compound	symmetry	system	theory	remark	result
O⁻ formation from gaseous WOI by electron-induced ion-pair dissociation, leaving WI⁺	-	-	B2GP-PLYP-D3(BJ)//ωB97X-D3(BJ)	not checked against measurements	E_th (thermochemical, 0 K) 13.82 eV
rhombohedral BaTiO3	R3m	Sr on Ba's site	r²SCAN with HSE06 band edges	a further charge may be stable	sole stable charge state 0.00 e
a-InGaZnO4 at a low density of 5.53 g/cm³	-	Zn atom (bonded to 4 O; 2.72 Å from the defect) at interstitial H (charge -1; as H on metal; nearest metals Zn at 1.8 Å, In at 1.9 Å, Ga at 2.6 Å, Zn at 2.7 Å and Ga at 3.4 Å)	LAK on r²SCAN geometries	such values missed their lab check; a learned potential made the glass; usually not the lowest form at this charge	⁶⁷Zn NMR quadrupolar coupling parameter C_Q -12.4 MHz
BN	F-43m	Ga on B's site at the coherent twin boundary on (111), a rotation twin, charge 0	PBEsol on r²SCAN geometries	not checked against measurements	ΔE_seg (site adjacent to the fault plane, nearest position, negative = segregation favored) -0.148 eV; ΔE_seg (most favorable site near the fault, negative = segregation favored) -0.139 eV
8-formula-unit perovskite SrTiO3 cell containing 2 Al in place of Ti and 1 vacant O site	-	lowest arrangement found, stress-free, space group Amm2, pseudocubic axes a ≤ b ≤ c	PBEsol on r²SCAN+rVV10 geometries	this method missed its lab check; its symmetry isn't settled	optical relative permittivity parallel to a 5.55; relative permittivity at optical frequencies for E ∥ b 5.55; clamped-ion dielectric constant in the c direction 5.63
polar orthorhombic Hf0.5Zr0.5O2 (space group 29) with a cation-site Ge fraction of 6.25%	-	(111) thin film, in-plane biaxial strain +2%, one Hf15Zr15Ge2O64 quasirandom supercell, homogeneous ferroelectric switching along the Pbcm path in which O²⁻ penetrates the cation planes	r²SCAN+rVV10	not checked against measurements	ferroelectric switching energy barrier 195.1 meV per formula unit; energy of the switched state relative to the initial state, with the dopant sites unchanged 6.9 meV per formula unit; ½ΔP on switching, c-axis component 83.0 μC/cm²; P_s along the film normal 47.4 μC/cm²
amorphous SiO2 film surface with an areal OH density of 4.1/nm²	-	reaction O-H* + MoOCl4 → O-MoOCl3* + HCl at a full inhibitor layer of ethanol (bound by EtOH + OH* → C2H5O* + H2O; 3.4 per nm²), less one molecule per cell,, 1.45 nm² periodic slab, gas held at 10 Pa	transition-state theory on rev-vdW-DF2//r²SCAN+rVV10	not checked against measurements; an unconfirmed saddle; one patch of a glass that a learned potential made; the slab has a lower form; with estimated vibrations	k_B T² d ln k/dT for the reaction from the adsorbed state at 400 °C 0.79 eV; log10(k/s⁻¹) from the adsorbed state at 400 °C 7.3; log10 of the rate constant of the reverse reaction in s⁻¹ at 400 °C 10.7; decadic logarithm of the reaction probability per incident molecule at 400 °C -4.4
the aqueous cleavage of the Si-H bond of Si(GeH3)2F-H (a cluster model of SiGe) by F⁻	-	3 further explicit waters, etchant at 1 mol/L, associative path	LC-ωPBE-D3(BJ)/SMD//B3LYP-D4	this method missed its lab check	ΔG of the reactant complex vs. separated reactants (25 °C) 32.4 kJ/mol; G(adduct intermediate) − G(separated reactants) at 25 °C 9.4 kJ/mol; Gibbs free energy of TS2 (Si–H bond cleavage with H transfer) relative to the separated reactants at 25 °C 104.7 kJ/mol; free energy of the product complex with respect to the isolated reactants at 25 °C -63.6 kJ/mol